Calculated properties

a mean-field microkinetic model on r2SCAN+rVV10//rev-vdW-DF2 (worse than guessing on published processes) predicts that thermal ALD of NiAl on Al-terminated NiAl(100) from Ni(Me-amd)2, then Al(C2H5)3 (doses: 10 Pa for 2 s then 100 Pa for 10 s, with 5 s purges, Me-amd: N,N'-dimethylacetamidinate) (remark: this model missed its lab check; growth from the precursor alone may be false; the precursor already loosens a ligand as it lands; the model has no sink for the precursor's carbon, so any that stays limits growth; unlimited, CVD-like growth from an endless supply of gas, with solid C favoured; the co-reactant alone keeps depositing its own metal) has a net growth per cycle of aluminum at a deposition temperature of 100 °C of 0.63 atoms/nm² and a net growth per cycle of nickel at a deposition temperature of 100 °C of 0.63 atoms/nm². a mean-field microkinetic model on r2SCAN+rVV10//rev-vdW-DF2 (worse than guessing on published processes) gives thermal ALD of IrAl on Al/Ir-terminated IrAl(110) from IrCp(CO)2, then AlH(CH3)2 (doses: 10 Pa for 2 s then 100 Pa for 10 s, with 5 s purges) (remark: this model missed its lab check; the model has no sink for the precursor's carbon, so any that stays limits growth; no growth of IrAl, with solid C favoured; that may be false, as this functional puts deposition too far uphill) a net growth per cycle of aluminum at a deposition temperature of 300 °C of 0.012 atoms/nm² and a net growth per cycle of iridium at a deposition temperature of 300 °C of 0.00 atoms/nm². a mean-field microkinetic model on r2SCAN+rVV10//rev-vdW-DF2 (worse than guessing on published processes) predicts that thermal ALD of RuAl on Al/Ru-terminated RuAl(110) from Ru(acac)2(CO)2, then Al(C2H5)3 (doses: 10 Pa for 2 s then 100 Pa for 10 s, with 5 s purges, acac: acetylacetonate) (remark: this model missed its lab check; the model has no sink for the precursor's carbon, so any that stays limits growth; the slab's lower magnetic state isn't used; no growth of RuAl, with solid Al2O3 favoured; that may be false, as this functional puts deposition too far uphill; the co-reactant alone keeps depositing its own metal; not yet steady) has a net growth per cycle of aluminum at a deposition temperature of 300 °C of 0.041 atoms/nm² and a net growth per cycle of ruthenium at a deposition temperature of 300 °C of 0.00 atoms/nm². a mean-field microkinetic model on RPBE//rev-vdW-DF2 (worse than guessing on published processes) predicts that thermal ALD of CuAl on Al/Cu-terminated η2-CuAl(001) (axes b < c < a) from Cu(hfac)(cod), then AlI3, then H2 (doses: 10 Pa for 2 s then 100 Pa for 10 s then 100 Pa for 10 s, with 5 s purges, cod: 1,5-cyclooctadiene, hfac: hexafluoroacetylacetonate) (remark: this model missed its lab check; the precursor already loosens a ligand as it lands; the model has no sink for the precursor's carbon, so any that stays limits growth; saturation is unsure, as dense layers rebuild the surface; no growth of CuAl, with solid Al2O3 favoured; that may be false, as this functional puts deposition too far uphill) has a net growth per cycle of aluminum at a deposition temperature of 100 °C of 0.00 atoms/nm² and a net growth per cycle of copper at a deposition temperature of 100 °C of 0.00 atoms/nm². a mean-field microkinetic model on RPBE//rev-vdW-DF2 (worse than guessing on published processes) predicts that thermal ALD of CuAl2 on Al/Cu-terminated θ-CuAl2(101) from [Cu(iPr-amd)]2, then AlH3(N(CH3)3) (doses: 10 Pa for 2 s then 100 Pa for 10 s, with 5 s purges, iPr-amd: N,N'-diisopropylacetamidinate) (remark: this model missed its lab check; growth from the precursor alone may be false; the precursor already loosens a ligand as it lands; the model has no sink for the precursor's carbon, so any that stays limits growth; saturation is unsure, as dense layers rebuild the surface; growth; the co-reactant alone keeps depositing its own metal) has a net growth per cycle of aluminum at a deposition temperature of 100 °C of 15 atoms/nm² and a net growth per cycle of copper at a deposition temperature of 100 °C of 4.8 atoms/nm². a mean-field microkinetic model on r2SCAN+rVV10//rev-vdW-DF2 (worse than guessing on published processes) predicts that thermal ALD of CoAl on Al/Co-terminated CoAl(110) from Co(iPr-dad)2, then AlH(CH3)2 (doses: 10 Pa for 2 s then 100 Pa for 10 s, with 5 s purges, iPr-dad: 1,4-diisopropyl-1,4-diazabutadiene) (remark: this model missed its lab check; the model has no sink for the precursor's carbon, so any that stays limits growth; the slab's lower magnetic state isn't used; no growth of CoAl, with solid C favoured; that may be false, as this functional puts deposition too far uphill; the co-reactant alone keeps depositing its own metal) has a net growth per cycle of aluminum at a deposition temperature of 200 °C of 0.29 atoms/nm² and a net growth per cycle of cobalt at a deposition temperature of 200 °C of 0.00 atoms/nm². a mean-field microkinetic model on RPBE//rev-vdW-DF2 (worse than guessing on published processes) predicts that thermal ALD of Ni2Al3 on Al-terminated Ni2Al3(10-11) from Ni(dmap)2, then AlH3(N(CH3)3) (doses: 10 Pa for 2 s then 100 Pa for 10 s, with 5 s purges, dmap: 1-dimethylamino-2-propoxide) (remark: this model missed its lab check; growth from the precursor alone may be false; the precursor already loosens a ligand as it lands; the model has no sink for the precursor's carbon, so any that stays limits growth; saturation is unsure, as dense layers rebuild the surface; unlimited, CVD-like growth from an endless supply of gas, off the film's composition, with solid Al2O3 favoured; the co-reactant alone keeps depositing its own metal) has a net growth per cycle of aluminum at a deposition temperature of 400 °C of 1e+07 atoms/nm² and a net growth per cycle of nickel at a deposition temperature of 400 °C of 1.5 atoms/nm². a mean-field microkinetic model on optB88-vdW//rev-vdW-DF2 (worse than guessing on published processes) predicts that thermal ALD ZrAl₃ on an Al-terminated ZrAl3-type (D0_23, tI16) ZrAl₃ (110) substrate, with a ZrF₄ dose followed by an Al(C₂H₅)₃ dose (doses: 10 Pa for 2 s then 100 Pa for 10 s, with 5 s purges) (remark: this model missed its lab check; the cycles deposit an excess of the co-reactant's metal, off the film's composition, with solid C favoured; the amount may depend on the film's assumed reach; the co-reactant alone keeps depositing its own metal) has a net growth per cycle of aluminum at a deposition temperature of 400 °C of 390 atoms/nm² and a net growth per cycle of zirconium at a deposition temperature of 400 °C of 4.6 atoms/nm².